Calculated properties

hydroxylated rutile SnO2(110) with 4.7 on-top OH and 4.7 bridging OH per square nanometre, reaction O-Sn(tBu)(NMe2)2* + H2O → O-Sn(tBu)(NMe2)(OH)* + HNMe2 (co-reactant's ligand exchange; following O-H* + Sn(tBu)(NMe2)3 → O-Sn(tBu)(NMe2)2* + HNMe2; the grafted Sn is bonded to one O of the surface), cell cross-section 1.29 nm² parallel to the surface | transition-state theory on rev-vdW-DF2//r2SCAN+rVV10 (remark: r2SCAN+rVV10 missed its lab check on barriers; a lower path may exist; sensitive to the slab's thickness) | log10 k (s⁻¹) for barrier crossing from the adsorbed state, 300 °C: 10.6 | log10 k (s⁻¹) for barrier crossing from the adsorbed state, 400 °C: 11.1
hydroxylated bixbyite In2O3(111) with 3.4×10¹⁴ cm⁻² bridging OH groups, reaction O-H* + O-InMe(dmp)* → (O)2In(dmp)* + CH4 (later ligand exchange; following O-H* + InMe2(dmp) → O-InMe(dmp)* + CH4; the grafted In is bonded to one O and one OH of the surface; dmp = 3-dimethylaminopropyl), cell cross-section 1.78 nm² parallel to the surface | transition-state theory on r2SCAN+rVV10 (remark: this method missed its lab check on barriers; a lower path may exist; may be largely strain) | base-10 logarithm of the barrier-crossing rate constant in s⁻¹ at 100 °C: -9.3 | base-10 logarithm of the barrier-crossing rate constant in s⁻¹ at 200 °C: -4.4 | base-10 logarithm of the barrier-crossing rate constant in s⁻¹ at 300 °C: -1.3 | base-10 logarithm of the barrier-crossing rate constant in s⁻¹ at 400 °C: 1.0
hydroxylated α-cristobalite SiO2(101) with 4.9 single silanols per nm², reaction O-SiMe(OMe)2* + O3 → O-Si(OMe)2(OOOMe)* (oxidant's insertion; following O-H* + SiMe(OMe)3 → O-SiMe(OMe)2* + MeOH; the grafted Si is bonded to one O of the surface), cell cross-section 1.63 nm² parallel to the surface | transition-state theory on r2SCAN+rVV10 (remark: not checked against measurements; a spin crossing wasn't calculated; one determinant describes ozone poorly; other bonds change too) | log10 k (s⁻¹) for barrier crossing from the adsorbed state, 300 °C: 3.8 | log10 k (s⁻¹) for barrier crossing from the adsorbed state, 400 °C: 4.9
wurtzite ZnO(0001) with a bridging hydroxyl coverage of 5.6 OH/nm², reaction O-H* + InMe2(dmp) → O-InMe(dmp)* + CH4 (first ligand exchange; dmp = 3-dimethylaminopropyl), cell cross-section 1.08 nm² parallel to the surface | transition-state theory on rev-vdW-DF2//r2SCAN+rVV10 (remark: r2SCAN+rVV10 missed its lab check on barriers; the polar slab has an unscreened field) | base-10 logarithm of the rate constant (s⁻¹) at 100 °C, with an intermediate as the initial state: 1.6 | base-10 logarithm of the rate constant (s⁻¹) at 200 °C, with an intermediate as the initial state: 4.0 | base-10 logarithm of the rate constant (s⁻¹) at 300 °C, with an intermediate as the initial state: 5.6 | base-10 logarithm of the rate constant (s⁻¹) at 400 °C, with an intermediate as the initial state: 6.7
Si0.5Ge0.5(100) with each Si–Ge dimer capped by OH at Si and H at Ge, alternating sides along the row, etch step (*Ge)2(*GeH)Si(OH) + HF(g) + H2O(g) → (*Ge)2SiF(OH) + *GeH2 + H2O(g) (HF breaking the Si-Ge dimer bond, with H2O as the proton's relay), central Si with r(Si–O) = 1.66 Å and r(Si–Ge) = 2.39, 2.39, 2.46 Å before reaction, scissile bond 2.46 Å, A_cell = 1.22 nm² | transition-state theory on rev-vdW-DF2//r2SCAN+rVV10 (remark: r2SCAN+rVV10 missed its lab check on barriers; one random arrangement of the alloy) | log₁₀ of the surface reaction rate constant k (s⁻¹) from the adsorbed state at 25 °C: -2.8 | log₁₀ of the surface reaction rate constant k (s⁻¹) from the adsorbed state at 250 °C: 2.8 | log₁₀ of the surface reaction rate constant k (s⁻¹) from the adsorbed state at 600 °C: 5.7
β-Si3N4(0001) slab with 6.0 NH2 and 6.0 NH surface sites per nm², reaction N-SiH2(NEt2)* + NH3 + NH3 → N-SiH2(NH2)* + HNEt2 + NH3 (co-reactant's ligand exchange; following N-H* + SiH2(NEt2)2 → N-SiH2(NEt2)* + HNEt2; the grafted Si is bonded to one NH of the surface), calculated in a cell of 1.50 square nanometers | transition-state theory on HSE06-D3(BJ)//r2SCAN+rVV10 with a CCSD(T) cluster correction (remark: r2SCAN+rVV10 missed its lab check on barriers) | log10 k for the surface reaction of the adsorbed reactant (k in s⁻¹, 100 °C): -9.8 | log10 k for the surface reaction of the adsorbed reactant (k in s⁻¹, 200 °C): -6.0 | log10 k for the surface reaction of the adsorbed reactant (k in s⁻¹, 300 °C): -3.6 | log10 k for the surface reaction of the adsorbed reactant (k in s⁻¹, 400 °C): -2.0
H-terminated Si(001)-(2×1) stepped surface whose SB step edges are rebonded, reaction Ge2H6(g) + H* → GeH3* + GeH4(g) (exchange with a surface group; the molecule's Ge atom gives one of its own H atoms to the leaving group, and takes the surface's) at a surface Si atom that is rebonded to a step, cell cross-section 4.73 nm² parallel to the surface | transition-state theory on ωB97M-V//r2SCAN+rVV10 (remark: not checked against measurements) | log10 k (s⁻¹) for barrier crossing from the adsorbed state, 800 °C: 5.7 | log10 k (s⁻¹) for barrier crossing from the adsorbed state, 1000 °C: 6.9
otherwise clean GaP(110), reaction C2H5* + H* → C2H6(g) (recombinative desorption) at two top atoms that face each other across a trough (Ga-C2H5 and P-H), calculated in a cell of 1.25 square nanometers | transition-state theory on rev-vdW-DF2//r2SCAN+rVV10 (remark: r2SCAN+rVV10 missed its lab check on barriers) | common logarithm of the barrier-crossing rate coefficient in s⁻¹ at 400 °C: 4.7 | common logarithm of the barrier-crossing rate coefficient in s⁻¹ at 550 °C: 6.2 | common logarithm of the barrier-crossing rate coefficient in s⁻¹ at 700 °C: 7.2